NbZrTa₂Si₂ (space group No. 107); hybrid DFT (HSE06); V/N: 17.3 Å^3/atom